Relaxed structures from a DFT study of Al on Ga's site at the As core of the 30° Shockley partial in GaAs (F-43m)

They can include metastable forms and reference structures, such as a clean host or a free molecule. Learned potentials proposed many of the starting structures, and made any amorphous part.

The defect in the dipole's cell (AlAs288Ga287), relaxed in r2SCAN:
576
Lattice="21.4436 -19.6645 0.9696 20.3312 19.6645 -0.8532 0 0 16.0337" pbc="T T T"
As 12.496 9.407 -0.364
Ga 28.729 10.261 -0.286
As 17.186 6.127 -0.189
As 24.153 6.13 -0.155
Ga 19.506 6.938 -0.155
Ga 26.459 6.953 -0.206
As 19.488 9.395 -0.168
As 26.431 9.407 -0.21
Ga 14.828 10.213 -0.237
Ga 21.806 10.212 -0.161
As 14.855 12.675 -0.207
Ga 24.132 13.494 -0.153
Ga 17.241 3.669 -0.123
Ga 24.217 3.676 -0.1
As 21.818 12.67 -0.124
Ga 17.186 13.485 -0.134
As 24.178 15.95 -0.074
As 17.252 15.942 -0.044
Ga 19.583 16.774 -0.019
As 12.761 -0.428 0.119
Ga 15.059 0.402 0.052
Ga 26.863 -2.859 0.235
Ga 12.92 -2.871 0.273
As 31.644 -3.587 0.394
Ga 10.678 -6.111 0.474
Ga 31.625 -6.07 0.493
As 10.625 -3.659 0.478
As 8.386 -6.966 0.598
Ga 6.165 -2.889 0.715
Ga 33.999 -2.811 0.862
As 6.347 -0.43 0.86
Ga 4.057 0.418 0.955
As 41.205 -0.427 1.114
Ga 38.922 0.413 1.174
As 4.242 2.878 1.201
As 34.163 -0.369 1.291
Ga 6.597 3.684 1.27
As 6.647 6.146 1.368
Ga 34.49 3.748 1.509
As 34.529 6.189 1.539
Ga 8.992 6.929 1.549
Ga 11.33 10.251 1.614
As 11.383 2.801 1.675
As 32.19 2.995 1.678
As 13.677 6.115 1.718
Ga 29.909 7.01 1.672
As 29.89 9.449 1.692
Ga 13.707 3.646 1.791
Ga 27.68 3.685 1.849
As 27.622 6.142 1.789
Ga 16.002 6.934 1.8
Ga 22.988 6.939 1.849
As 15.997 9.396 1.78
As 22.962 9.394 1.84
Ga 18.321 10.209 1.833
Ga 25.272 10.214 1.804
As 25.27 12.666 1.841
As 18.425 2.854 1.901
As 25.382 2.858 1.908
Ga 20.737 3.668 1.914
As 20.676 6.123 1.856
As 18.342 12.669 1.872
Ga 20.663 13.489 1.888
As 23.221 -0.42 2.042
As 30.044 -0.408 1.952
Ga 18.557 0.402 2.037
Ga 25.521 0.404 2.006
As 20.722 15.947 1.975
Ga 23.044 16.783 1.952
As 16.258 -0.417 2.063
Ga 11.532 0.358 2.103
As 18.731 -16.789 2.214
Ga 21.046 -15.959 2.178
As 21.045 -3.686 2.183
Ga 16.384 -2.868 2.196
Ga 23.357 -2.873 2.187
As 21.113 -13.503 2.257
Ga 16.501 -12.668 2.314
Ga 23.435 -12.686 2.265
As 16.506 -10.218 2.334
As 23.456 -10.228 2.291
Ga 18.815 -9.406 2.291
Ga 25.783 -9.418 2.333
As 18.792 -6.953 2.269
As 25.772 -6.959 2.305
Ga 14.147 -6.14 2.336
Ga 21.104 -6.14 2.255
As 14.088 -3.692 2.276
As 28.054 -3.68 2.282
Ga 30.374 -2.822 2.32
Ga 11.869 -9.404 2.442
Ga 28.098 -6.138 2.376
Ga 32.169 0.655 2.382
As 30.452 -10.257 2.479
As 11.843 -6.957 2.452
As 32.794 -6.935 2.533
Ga 7.243 -6.17 2.631
Ga 9.538 -2.851 2.567
As 7.259 -3.733 2.706
Ga 35.134 -6.153 2.755
As 35.19 -3.694 2.846
Ga 37.545 -2.893 2.937
As 2.872 -0.415 2.949
Ga 7.48 0.403 2.91
Ga 0.578 0.417 3.021
As 37.784 -0.439 3.158
As 9.631 -0.549 3.269
Ga 35.502 0.364 3.259
As 7.753 2.847 3.284
As 35.617 2.852 3.465
Al 10.134 3.575 3.607
As 10.156 6.066 3.588
Ga 33.378 7.004 3.555
As 12.492 9.401 3.645
Ga 31.085 3.853 3.691
As 31.05 6.267 3.68
Ga 12.482 6.923 3.694
Ga 28.734 10.229 3.722
As 14.925 2.835 3.832
As 28.842 2.864 3.841
As 17.185 6.122 3.819
Ga 26.462 6.95 3.8
As 19.486 9.392 3.84
As 26.43 9.4 3.797
Ga 14.822 10.214 3.772
Ga 21.803 10.21 3.848
As 14.846 12.68 3.803
As 21.913 2.852 3.928
Ga 17.239 3.666 3.885
Ga 24.216 3.67 3.906
As 24.156 6.125 3.851
Ga 19.505 6.935 3.853
As 21.813 12.667 3.884
Ga 17.178 13.486 3.877
Ga 24.126 13.491 3.859
As 24.169 15.948 3.94
As 19.754 -0.418 4.043
Ga 22.051 0.399 4.031
Ga 28.916 0.382 3.976
As 17.238 15.944 3.974
Ga 19.568 16.776 3.991
As 12.829 -0.436 4.138
As 26.631 -0.421 4.052
Ga 15.114 0.384 4.077
As 22.192 -16.785 4.175
Ga 17.578 -15.964 4.233
Ga 24.527 -15.961 4.182
As 17.569 -3.689 4.199
As 24.535 -3.692 4.215
Ga 19.871 -2.871 4.173
As 17.644 -13.506 4.302
As 24.593 -13.502 4.27
Ga 19.955 -12.685 4.267
Ga 26.928 -12.691 4.334
As 19.972 -10.228 4.292
Ga 15.348 -9.407 4.346
Ga 22.289 -9.413 4.291
As 15.323 -6.96 4.325
As 22.272 -6.957 4.268
Ga 17.627 -6.14 4.271
Ga 24.592 -6.148 4.294
Ga 12.943 -2.883 4.298
Ga 26.852 -2.867 4.25
As 13.042 -10.224 4.421
As 26.955 -10.226 4.353
As 29.3 -6.935 4.407
As 31.659 -3.585 4.399
Ga 29.29 -9.411 4.458
Ga 10.711 -6.199 4.508
Ga 31.63 -6.069 4.499
As 10.677 -3.773 4.525
As 8.396 -6.996 4.609
Ga 6.148 -2.875 4.737
Ga 34.037 -2.848 4.855
As 6.268 -0.411 4.891
Ga 32.249 0.651 4.866
Ga 4 0.422 4.992
As 41.17 -0.422 5.124
Ga 38.876 0.413 5.206
As 4.229 2.879 5.221
As 34.37 -0.434 5.285
Ga 6.586 3.684 5.28
As 6.641 6.145 5.381
Ga 34.509 3.753 5.482
As 34.536 6.192 5.538
As 32.226 2.975 5.641
Ga 8.989 6.926 5.555
Ga 11.327 10.25 5.622
As 11.374 2.762 5.679
As 13.67 6.098 5.724
Ga 29.903 7.007 5.713
As 29.892 9.44 5.716
Ga 13.709 3.626 5.798
Ga 27.67 3.684 5.828
As 27.616 6.139 5.798
Ga 15.998 6.925 5.807
As 15.992 9.388 5.786
As 22.959 9.389 5.848
Ga 18.317 10.201 5.841
Ga 25.269 10.203 5.813
As 25.261 12.652 5.849
As 30.239 -0.352 5.949
As 18.437 2.854 5.906
As 25.374 2.855 5.916
Ga 20.745 3.669 5.921
As 20.679 6.123 5.863
Ga 22.99 6.936 5.855
As 18.338 12.66 5.877
Ga 20.657 13.482 5.896
Ga 18.612 0.403 6.04
Ga 25.484 0.401 6.04
As 20.709 15.94 5.98
Ga 23.024 16.778 5.959
As 16.334 -0.428 6.063
As 23.195 -0.424 6.062
As 18.718 -16.788 6.225
Ga 21.036 -15.958 6.188
As 21.042 -3.688 6.193
Ga 16.418 -2.879 6.204
Ga 23.353 -2.876 6.198
Ga 11.611 0.332 6.152
As 21.107 -13.502 6.266
Ga 16.506 -12.667 6.318
Ga 23.431 -12.683 6.274
As 16.507 -10.219 6.342
As 23.456 -10.224 6.3
Ga 18.816 -9.406 6.299
Ga 25.784 -9.411 6.346
As 18.792 -6.954 6.278
As 25.779 -6.95 6.315
Ga 14.171 -6.167 6.344
Ga 21.103 -6.142 6.264
As 14.131 -3.72 6.276
As 28.076 -3.659 6.287
Ga 30.402 -2.786 6.319
Ga 28.107 -6.123 6.383
As 30.45 -10.26 6.49
Ga 11.89 -9.469 6.453
As 11.889 -7.044 6.457
As 32.789 -6.936 6.544
Ga 7.235 -6.199 6.631
Ga 9.55 -3.023 6.593
As 7.233 -3.762 6.713
Ga 35.128 -6.152 6.774
As 35.174 -3.691 6.88
Ga 37.522 -2.88 6.954
As 2.818 -0.42 6.961
Ga 0.548 0.422 7.023
Ga 7.34 0.407 6.96
As 9.524 -0.632 7.217
As 37.701 -0.419 7.202
Ga 35.405 0.445 7.341
As 7.755 2.835 7.296
As 35.595 2.904 7.485
Ga 10.155 3.574 7.616
As 10.154 6.065 7.596
Ga 33.381 6.973 7.571
Ga 31.085 3.728 7.68
As 31.071 6.177 7.681
Ga 12.484 6.92 7.7
As 12.491 9.399 7.651
Ga 28.727 10.233 7.731
As 14.943 2.841 7.837
As 28.812 2.884 7.841
As 17.191 6.127 7.826
Ga 26.457 6.941 7.811
As 19.486 9.393 7.849
As 26.428 9.392 7.806
Ga 14.823 10.207 7.779
As 14.85 12.67 7.809
Ga 28.996 0.439 7.914
As 21.915 2.852 7.939
Ga 17.253 3.672 7.888
Ga 24.218 3.672 7.916
As 24.151 6.125 7.862
Ga 19.509 6.937 7.86
Ga 21.802 10.207 7.856
As 21.806 12.663 7.893
Ga 17.179 13.481 7.882
Ga 24.119 13.483 7.866
As 24.146 15.936 7.945
As 26.695 -0.41 8.032
As 17.241 15.939 7.972
Ga 19.567 16.773 7.997
As 12.949 -0.463 8.096
As 19.754 -0.419 8.071
Ga 15.198 0.397 8.05
Ga 22.045 0.398 8.055
As 22.184 -16.782 8.184
Ga 17.575 -15.957 8.247
Ga 24.517 -15.952 8.195
As 17.578 -3.694 8.217
As 24.54 -3.685 8.223
Ga 19.877 -2.872 8.188
As 17.639 -13.5 8.315
As 24.588 -13.497 8.28
Ga 19.952 -12.682 8.278
Ga 26.927 -12.697 8.349
As 19.97 -10.225 8.303
Ga 22.288 -9.411 8.301
As 15.329 -6.972 8.344
As 22.273 -6.953 8.278
Ga 17.631 -6.146 8.286
Ga 24.595 -6.142 8.302
Ga 12.986 -2.918 8.286
Ga 26.861 -2.859 8.252
As 13.046 -10.255 8.447
As 26.954 -10.23 8.364
Ga 15.347 -9.42 8.36
As 29.296 -6.936 8.417
As 31.643 -3.586 8.411
Ga 29.287 -9.412 8.467
Ga 10.738 -6.303 8.483
Ga 31.624 -6.07 8.51
As 10.756 -3.9 8.487
As 8.394 -7 8.613
Ga 6.118 -2.89 8.741
Ga 33.999 -2.81 8.878
As 6.158 -0.425 8.921
Ga 3.915 0.434 9.002
As 41.181 -0.427 9.129
Ga 38.903 0.414 9.191
As 4.223 2.881 9.229
As 34.166 -0.368 9.307
Ga 6.599 3.661 9.304
As 6.643 6.128 9.394
Ga 34.489 3.747 9.532
As 34.528 6.188 9.569
Ga 8.988 6.919 9.567
Ga 11.327 10.248 9.629
As 11.426 2.792 9.686
As 32.189 2.994 9.697
As 13.686 6.122 9.73
Ga 29.908 6.999 9.691
As 29.894 9.435 9.71
As 9.577 -0.636 9.789
Ga 13.739 3.66 9.803
As 27.621 6.136 9.808
Ga 16.011 6.938 9.815
As 15.997 9.398 9.796
Ga 25.272 10.209 9.819
As 18.435 2.856 9.916
As 25.38 2.856 9.926
Ga 20.743 3.671 9.93
Ga 27.678 3.68 9.868
As 20.679 6.125 9.873
Ga 22.99 6.939 9.866
As 22.962 9.392 9.856
Ga 18.321 10.209 9.85
As 18.336 12.667 9.888
As 25.269 12.659 9.852
Ga 20.655 13.485 9.906
As 30.044 -0.408 9.971
Ga 25.518 0.402 10.028
As 20.702 15.941 9.992
Ga 23.017 16.776 9.969
As 16.317 -0.423 10.087
As 23.218 -0.419 10.069
Ga 11.776 0.368 10.058
Ga 18.597 0.405 10.063
As 18.721 -16.788 10.232
Ga 21.034 -15.955 10.197
As 21.045 -3.686 10.208
Ga 16.419 -2.875 10.216
Ga 23.357 -2.872 10.208
As 21.106 -13.5 10.275
Ga 16.5 -12.669 10.336
Ga 23.429 -12.682 10.285
As 23.452 -10.225 10.31
Ga 18.814 -9.406 10.313
As 18.793 -6.954 10.295
As 25.77 -6.958 10.324
Ga 21.104 -6.14 10.276
As 14.134 -3.716 10.295
As 28.052 -3.679 10.299
Ga 30.373 -2.822 10.337
As 16.505 -10.22 10.36
Ga 25.78 -9.417 10.355
Ga 14.169 -6.164 10.354
Ga 28.096 -6.136 10.394
Ga 9.582 -3.017 10.438
Ga 32.17 0.654 10.401
As 30.45 -10.264 10.496
Ga 11.89 -9.466 10.473
As 11.886 -7.039 10.484
As 32.792 -6.937 10.549
Ga 7.243 -6.182 10.636
As 7.257 -3.742 10.7
Ga 35.132 -6.154 10.772
As 35.188 -3.695 10.864
Ga 7.507 0.361 10.869
Ga 37.542 -2.894 10.956
As 2.789 -0.424 10.985
Ga 0.518 0.423 11.053
As 37.782 -0.441 11.182
Ga 35.5 0.363 11.283
As 7.811 2.8 11.297
As 35.615 2.851 11.487
Ga 10.187 3.575 11.626
As 10.165 6.066 11.6
Ga 33.378 7.005 11.592
Ga 31.085 3.853 11.711
As 31.05 6.267 11.702
Ga 12.49 6.928 11.708
As 12.494 9.405 11.66
Ga 28.737 10.233 11.734
As 14.937 2.852 11.848
As 17.191 6.128 11.835
Ga 26.462 6.952 11.817
As 26.432 9.403 11.813
Ga 14.824 10.217 11.789
As 14.846 12.682 11.821
As 21.912 2.854 11.947
As 28.842 2.864 11.861
Ga 17.25 3.673 11.899
Ga 24.215 3.671 11.925
As 24.156 6.126 11.869
Ga 19.509 6.939 11.869
As 19.489 9.395 11.857
Ga 21.805 10.211 11.864
As 21.814 12.667 11.899
Ga 17.178 13.486 11.896
Ga 24.127 13.491 11.869
As 24.17 15.945 11.942
Ga 28.915 0.382 11.995
As 17.237 15.944 11.995
Ga 19.566 16.775 12.014
As 12.849 -0.434 12.125
As 19.748 -0.415 12.086
As 26.63 -0.421 12.072
Ga 15.123 0.401 12.056
Ga 22.046 0.401 12.061
As 22.18 -16.783 12.194
Ga 24.517 -15.955 12.206
As 17.57 -3.685 12.235
As 24.534 -3.691 12.236
Ga 19.871 -2.868 12.2
Ga 17.574 -15.964 12.254
As 17.642 -13.506 12.324
As 24.588 -13.499 12.29
Ga 19.953 -12.685 12.288
As 19.97 -10.228 12.314
Ga 22.287 -9.412 12.311
As 22.271 -6.957 12.289
Ga 17.626 -6.137 12.298
Ga 24.591 -6.146 12.313
Ga 12.952 -2.888 12.278
Ga 26.852 -2.866 12.269
Ga 26.929 -12.7 12.358
As 26.956 -10.233 12.371
Ga 15.346 -9.403 12.373
As 15.322 -6.956 12.362
As 29.3 -6.937 12.423
As 31.658 -3.586 12.416
As 13.043 -10.222 12.475
Ga 29.289 -9.413 12.474
Ga 10.714 -6.194 12.472
Ga 31.629 -6.071 12.516
As 10.689 -3.763 12.469
As 8.4 -6.991 12.616
Ga 6.146 -2.868 12.736
Ga 34.036 -2.85 12.874
As 6.275 -0.411 12.877
Ga 32.25 0.65 12.884
Ga 3.999 0.417 12.967
As 41.159 -0.424 13.167
Ga 38.868 0.412 13.238
As 4.242 2.871 13.226
As 34.37 -0.437 13.306
Ga 6.618 3.64 13.298
As 6.653 6.116 13.391
Ga 34.509 3.753 13.506
As 34.537 6.192 13.568
Ga 8.993 6.92 13.57
Ga 11.328 10.25 13.638
As 9.436 -0.569 13.724
As 11.414 2.797 13.704
As 32.226 2.975 13.661
As 13.684 6.124 13.74
Ga 29.904 7.02 13.732
As 29.889 9.457 13.736
Ga 13.724 3.661 13.815
Ga 27.671 3.69 13.847
As 27.618 6.147 13.817
Ga 16.009 6.939 13.823
As 16 9.399 13.803
Ga 25.273 10.212 13.828
As 18.429 2.857 13.928
As 25.375 2.859 13.935
Ga 20.74 3.669 13.941
As 20.678 6.124 13.881
Ga 22.99 6.939 13.873
As 22.962 9.393 13.864
Ga 18.324 10.209 13.858
As 18.345 12.667 13.894
As 25.269 12.663 13.859
Ga 20.666 13.488 13.912
As 30.24 -0.352 13.966
As 20.726 15.945 13.996
Ga 23.047 16.781 13.971
As 16.259 -0.412 14.099
As 23.195 -0.422 14.086
Ga 11.607 0.354 14.097
Ga 18.559 0.404 14.07
Ga 25.483 0.404 14.061
As 18.716 -16.789 14.245
Ga 21.034 -15.959 14.209
As 21.04 -3.687 14.217
Ga 16.389 -2.865 14.226
Ga 23.351 -2.874 14.218
As 21.108 -13.503 14.285
Ga 16.506 -12.664 14.34
Ga 23.431 -12.683 14.295
As 23.457 -10.224 14.318
Ga 18.815 -9.404 14.321
As 18.79 -6.952 14.303
As 25.78 -6.95 14.33
Ga 21.102 -6.14 14.285
As 14.095 -3.686 14.304
As 28.077 -3.66 14.304
Ga 30.402 -2.786 14.336
As 16.507 -10.215 14.367
Ga 25.784 -9.411 14.361
Ga 14.148 -6.136 14.365
Ga 28.108 -6.124 14.4
As 30.452 -10.264 14.502
Ga 11.87 -9.401 14.485
As 11.845 -6.955 14.494
Ga 9.531 -2.854 14.47
As 32.79 -6.936 14.561
Ga 7.241 -6.176 14.638
As 7.258 -3.741 14.703
Ga 35.129 -6.152 14.792
As 35.175 -3.692 14.898
Ga 7.577 0.382 14.924
Ga 37.524 -2.882 14.976
As 2.872 -0.419 14.975
Ga 0.585 0.419 15.047
As 37.7 -0.421 15.23
As 7.792 2.83 15.324
Ga 35.405 0.442 15.363
As 35.599 2.9 15.504
Ga 10.166 3.598 15.628
As 10.163 6.083 15.611
Ga 33.374 6.997 15.588
Ga 31.086 3.734 15.697
As 31.07 6.186 15.698
Ga 12.49 6.93 15.718
Ga 28.999 0.442 15.93
As 14.923 2.852 15.859
As 28.813 2.887 15.858
As 26.7 -0.409 16.047
As 21.912 2.854 15.957
As 19.731 -0.417 16.086
Ga 22.029 0.4 16.072
As 22.196 -16.784 16.196
Ga 24.53 -15.961 16.203
As 17.557 -3.685 16.235
As 24.544 -3.685 16.239
Ga 19.861 -2.87 16.205
Ga 17.578 -15.959 16.267
As 17.643 -13.502 16.332
As 24.596 -13.503 16.294
Ga 19.955 -12.683 16.296
As 19.974 -10.227 16.32
Ga 22.291 -9.411 16.318
As 22.276 -6.954 16.294
Ga 17.619 -6.138 16.302
Ga 24.597 -6.142 16.318
Ga 26.934 -12.7 16.353
As 26.957 -10.233 16.374
Ga 15.34 -9.403 16.377
As 15.312 -6.953 16.361
As 29.297 -6.937 16.432
As 13.033 -10.22 16.465
Ga 29.29 -9.413 16.48
